First-principles data

* Sc₄SiS₂ (space group #63), (023) facet: r²SCAN+rVV10 surface energy 1.27 J/m2
* TaNbO4 (space group I41), (130) surface: r²SCAN surface energy 1.45 J/m2
* CaNiAs (space group I41md), (112) surface, no spin: r²SCAN surface energy 1.00 J/m2
* Hf₆CoGa₂ (space group #189), (112̄1) facet, without spin polarization: r²SCAN surface energy 1.96 J/m2
* RbSnTe2 (space group I4/mcm), (211) surface: r²SCAN (remark: perhaps lowered by a distortion) surface energy 0.13 J/m2
* Lu2Mn12P7 (space group P-6), (12-30) surface: r²SCAN surface energy 1.67 J/m2
* TeSe₂ (space group #166), (0001) facet: r²SCAN+D4 surface energy 0.14 J/m2
* Ba₈Zn₁₅BeO₂₄ (space group #42), (101) facet: r²SCAN (remark: may be polar) surface energy 0.89 J/m2
* IrN₂ (space group #14), (101) facet: r²SCAN surface energy 2.13 J/m2
* Sc₇Pt₂S₂ (space group #44), (010) facet: r²SCAN surface energy 1.05 J/m2
* Bi₄SeS₂ (space group #166), (0001) facet: r²SCAN+D4 surface energy 0.17 J/m2
* Au2S (space group Pn-3m), (110) surface: r²SCAN surface energy 0.47 J/m2
* YPd4Si2 (space group P42/mnm), (111) surface: r²SCAN surface energy 1.58 J/m2
* D019 Ti3Ga (space group P63/mmc), (10-10) surface: r²SCAN surface energy 2.06 J/m2
* C₃AsN₃F₈ (space group #15), (100) facet: r²SCAN+rVV10 surface energy 0.15 J/m2
* Ti₂Sn (space group #194), (101̄2) facet: r²SCAN surface energy 1.64 J/m2